Relaxed structures from a DFT study of CF4 adsorbed on bare InP(110)

They can include metastable forms and reference structures, such as a clean host or a free molecule. Learned potentials proposed many of the starting structures, and made any amorphous part.

A slab (CF4In30P30), relaxed in r2SCAN+rVV10 with the first 24 atoms held:
65
Lattice="12.4857 0 0 0 11.7716 0 0 0 26" pbc="T T F"
P 2.082 1.655 5
P 6.243 1.657 5.001
P 10.404 1.655 5
P 2.081 7.543 5.002
P 6.243 7.545 5.001
P 10.405 7.543 5.002
In 0 0.414 5.651
In 4.163 0.413 5.651
In 8.323 0.413 5.651
In 0 6.3 5.651
In 4.162 6.301 5.651
In 8.323 6.301 5.651
In 2.083 2.927 7.23
In 6.243 2.928 7.231
In 10.403 2.927 7.23
In 2.08 8.813 7.234
In 6.243 8.815 7.232
In 10.406 8.813 7.234
P 0 4.403 7.308
P 4.162 4.407 7.311
P 8.323 4.407 7.311
P 0 10.293 7.313
P 4.161 10.292 7.313
P 8.325 10.292 7.313
In 4.163 0.015 9.387
In 8.323 0.012 9.391
In 12.484 0.015 9.389
P 2.081 1.512 9.392
P 6.244 1.513 9.391
P 10.403 1.513 9.391
In 0.001 5.891 9.387
In 4.161 5.893 9.393
In 8.324 5.894 9.391
P 2.08 7.392 9.389
P 6.243 7.392 9.389
P 10.406 7.391 9.39
P 0.003 4.409 11.468
P 4.161 4.407 11.477
P 8.325 4.406 11.472
In 2.08 8.819 11.54
In 6.246 8.81 11.545
In 10.403 8.81 11.548
P 4.166 10.289 11.459
P 8.324 10.292 11.468
P 12.482 10.291 11.461
In 2.081 2.926 11.554
In 6.243 2.93 11.551
In 10.409 2.931 11.551
In 4.17 0.404 13.121
In 8.327 0.415 13.128
In 12.482 0.407 13.125
In 0.001 6.301 13.132
In 4.157 6.309 13.132
In 8.324 6.302 13.132
P 2.085 1.634 13.774
P 6.244 1.654 13.78
P 10.408 1.656 13.782
P 6.243 7.545 13.78
P 10.405 7.544 13.781
P 2.079 7.559 13.77
F 0.338 4.429 15.257
F 2.424 4.575 15.837
C 1.187 4.499 16.294
F 1.044 3.422 17.035
F 0.905 5.578 17

A slab (CF4In30P30), relaxed in r2SCAN+rVV10 with the first 24 atoms held:
65
Lattice="12.4857 0 0 0 11.7716 0 0 0 26" pbc="T T F"
P 2.082 1.655 5
P 6.243 1.657 5.001
P 10.404 1.655 5
P 2.081 7.543 5.002
P 6.243 7.545 5.001
P 10.405 7.543 5.002
In 0 0.414 5.651
In 4.163 0.413 5.651
In 8.323 0.413 5.651
In 0 6.3 5.651
In 4.162 6.301 5.651
In 8.323 6.301 5.651
In 2.083 2.927 7.23
In 6.243 2.928 7.231
In 10.403 2.927 7.23
In 2.08 8.813 7.234
In 6.243 8.815 7.232
In 10.406 8.813 7.234
P 0 4.403 7.308
P 4.162 4.407 7.311
P 8.323 4.407 7.311
P 0 10.293 7.313
P 4.161 10.292 7.313
P 8.325 10.292 7.313
In 0 0.009 9.392
In 4.161 0.008 9.392
In 8.325 0.007 9.394
P 2.082 1.507 9.389
P 6.243 1.505 9.389
P 10.404 1.508 9.386
In 0.002 5.897 9.384
In 4.162 5.897 9.391
In 8.322 5.901 9.386
P 2.081 7.396 9.392
P 6.242 7.398 9.391
P 10.405 7.395 9.392
In 2.084 2.924 11.548
In 6.24 2.924 11.545
In 10.404 2.936 11.536
P 0.005 4.403 11.458
P 4.162 4.406 11.469
P 8.318 4.403 11.457
P 4.162 10.292 11.473
P 8.327 10.293 11.478
P 12.483 10.295 11.472
In 2.078 8.816 11.551
In 6.245 8.816 11.551
In 10.406 8.811 11.554
In 4.161 0.415 13.133
In 8.33 0.424 13.133
In 12.482 0.419 13.132
In 0.005 6.29 13.122
In 4.16 6.302 13.129
In 8.316 6.289 13.121
P 2.08 1.658 13.782
P 6.243 1.658 13.78
P 10.406 1.681 13.765
P 2.078 7.541 13.781
P 6.244 7.54 13.78
P 10.403 7.515 13.771
F 11.971 10.332 15.3
F 9.843 10.434 15.724
C 11.049 10.395 16.27
F 11.16 9.333 17.038
F 11.249 11.49 16.979

A slab (CF4In30P30), relaxed in r2SCAN+rVV10 with the first 24 atoms held:
65
Lattice="12.4857 0 0 0 11.7716 0 0 0 26" pbc="T T F"
P 2.082 1.655 5
P 6.243 1.657 5.001
P 10.404 1.655 5
P 2.081 7.543 5.002
P 6.243 7.545 5.001
P 10.405 7.543 5.002
In 0 0.414 5.651
In 4.163 0.413 5.651
In 8.323 0.413 5.651
In 0 6.3 5.651
In 4.162 6.301 5.651
In 8.323 6.301 5.651
In 2.083 2.927 7.23
In 6.243 2.928 7.231
In 10.403 2.927 7.23
In 2.08 8.813 7.234
In 6.243 8.815 7.232
In 10.406 8.813 7.234
P 0 4.403 7.308
P 4.162 4.407 7.311
P 8.323 4.407 7.311
P 0 10.293 7.313
P 4.161 10.292 7.313
P 8.325 10.292 7.313
In 0.001 0.015 9.388
In 4.161 0.012 9.391
In 8.322 0.014 9.389
P 2.082 1.512 9.39
P 6.242 1.512 9.391
P 10.404 1.512 9.391
In 4.163 5.894 9.391
In 8.323 5.895 9.389
In 12.484 5.891 9.39
P 2.08 7.39 9.389
P 6.242 7.394 9.389
P 10.405 7.392 9.389
In 2.08 2.93 11.55
P 4.162 4.406 11.472
P 8.325 4.409 11.467
P 12.483 4.407 11.475
In 2.082 8.81 11.545
In 6.239 8.811 11.548
In 10.404 8.819 11.542
P 0.003 10.29 11.459
P 4.16 10.292 11.468
P 8.319 10.29 11.462
In 6.245 2.93 11.55
In 10.402 2.928 11.553
In 0.007 0.405 13.122
In 4.162 0.415 13.128
In 8.319 0.407 13.125
In 4.161 6.302 13.131
In 8.323 6.301 13.13
In 12.479 6.307 13.131
P 10.407 1.635 13.773
P 2.08 1.655 13.78
P 6.244 1.655 13.781
P 2.079 7.544 13.78
P 6.242 7.544 13.78
P 10.401 7.557 13.77
F 8.648 4.411 15.227
F 10.719 4.562 15.858
C 9.472 4.475 16.285
F 9.316 3.391 17.012
F 9.168 5.546 16.994

A slab (CF4In30P30), relaxed in r2SCAN+rVV10 with the first 24 atoms held:
65
Lattice="12.4857 0 0 0 11.7716 0 0 0 26" pbc="T T F"
P 2.082 1.655 5
P 6.243 1.657 5.001
P 10.404 1.655 5
P 2.081 7.543 5.002
P 6.243 7.545 5.001
P 10.405 7.543 5.002
In 0 0.414 5.651
In 4.163 0.413 5.651
In 8.323 0.413 5.651
In 0 6.3 5.651
In 4.162 6.301 5.651
In 8.323 6.301 5.651
In 2.083 2.927 7.23
In 6.243 2.928 7.231
In 10.403 2.927 7.23
In 2.08 8.813 7.234
In 6.243 8.815 7.232
In 10.406 8.813 7.234
P 0 4.403 7.308
P 4.162 4.407 7.311
P 8.323 4.407 7.311
P 0 10.293 7.313
P 4.161 10.292 7.313
P 8.325 10.292 7.313
In -0.001 0.013 9.391
In 4.16 0.013 9.389
In 8.324 0.014 9.388
P 2.08 1.511 9.391
P 6.242 1.511 9.391
P 10.404 1.512 9.39
In 0 5.891 9.388
In 4.162 5.896 9.389
In 8.322 5.895 9.392
P 2.079 7.392 9.391
P 6.242 7.395 9.389
P 10.405 7.39 9.39
In 2.083 2.93 11.55
In 10.403 2.929 11.549
P -0.001 4.406 11.471
P 4.162 4.409 11.465
P 8.321 4.407 11.475
In 2.076 8.812 11.549
In 6.242 8.817 11.545
In 10.405 8.81 11.545
P 4.157 10.29 11.464
P 8.326 10.289 11.461
P 12.484 10.293 11.468
In 6.24 2.928 11.552
In 0 0.415 13.128
In 4.157 0.409 13.126
In 8.33 0.406 13.123
In 4.159 6.3 13.129
In 8.317 6.305 13.133
In 12.484 6.302 13.13
P 6.245 1.639 13.774
P 2.081 1.656 13.781
P 10.404 1.656 13.78
P 2.079 7.544 13.78
P 10.402 7.544 13.78
P 6.238 7.553 13.773
F 4.399 4.389 15.197
F 6.427 4.561 15.949
C 5.161 4.432 16.302
F 4.99 3.319 16.981
F 4.793 5.47 17.029
